Compound, Space group, Functional, Volume [Å³ per atom]
Nb₂Fe, I4/mmm, MEAM (force field), 16
Ti₃S₅Te, P31m, rev-vdW-DF2, 20